Simulation summary

double perovskite Cs₂TlAgBr₆ | r²SCAN+rVV10 | states at Fermi level with spin-orbit coupling: 0.15 per eV per atom
TiTa₂O₆ (P4₂/mnm) | r²SCAN+U | mean Bader charge (Ti): 1.81 e | mean Bader charge (Ta): 3.00 e | mean Bader charge (O): -1.30 e
pašavaite (Pd₃Pb₂Te₂) | r2SCAN | mean Bader charge (Pd): -0.32 e | mean Bader charge (Pb): 0.66 e | mean Bader charge (Te): -0.18 e
LaY₂Mg₃RhIr₂ (Amm2) | r2SCAN | states at the Fermi level per eV per atom of its element (La 5d): 0.80 | states at the Fermi level per eV per atom of its element (La 4f): 0.095 | states at the Fermi level per eV per atom of its element (Y 4d): 0.70 | states at the Fermi level per eV per atom of its element (Rh 4d): 0.24 | states at the Fermi level per eV per atom of its element (Ir 5d): 0.32
AgBiPdS3 (P212121) | r2SCAN | electron density of states mass: 1.3 m_e | effective density of conduction states at 300 K: 3.8e+19 per cm³ | distance to the next conduction band: 0.23 eV | hole mass: 1.5 m_e | hole density of states mass: 2.8 m_e | effective density of valence states at 300 K: 1.2e+20 per cm³
PtCu15Au4 (P4/mmm) | r2SCAN | mean interband ε2 from 800 to 2500 nm: 46
Ti₃Co₄Ge₄ (Immm) | r2SCAN | electrons per atom (filled shells, Ge 4p): 3.2 | band centre from the Fermi level (filled shells, Ge 4p): -3.83 eV
SrEu₂SbBr₃ (P4/mmm), Eu-151 Mossbauer data | r²SCAN+rVV10 | isomer shift against EuF3 (Eu): -12.7 mm/s | quadrupole coupling (Eu): -25.21 mm/s | field gradient Vzz (Eu): -20.1 ×10²¹ V/m² | field gradient's asymmetry (Eu): 0.04
La3Ir2Zn (Pnma) | r2SCAN | mean Bader charge (La): 1.30 e | mean Bader charge (Ir): -1.85 e | mean Bader charge (Zn): -0.21 e
ScPt₆Al (P4/mmm) | r2SCAN | plasma frequency: 4.58 eV | rms Fermi velocity: 4.32 ×10⁵ m/s | resistivity times mean free path: 11.2 ×10⁻¹⁶ Ω m² | lowest plasma frequency: 4.39 eV | highest plasma frequency: 4.67 eV | resistivity times mean free path along best axis: 10.8 ×10⁻¹⁶ Ω m²
YRhIr₂B₂ (Cmmm) | r2SCAN | elastic constant (C11): 470 GPa | elastic constant (C12): 123 GPa | elastic constant (C13): 196 GPa | elastic constant (C22): 440 GPa | elastic constant (C23): 189 GPa | elastic constant (C33): 325 GPa
La5IrSn2 (Pbam) | r2SCAN | mean interband ε2 from 800 to 2500 nm: 28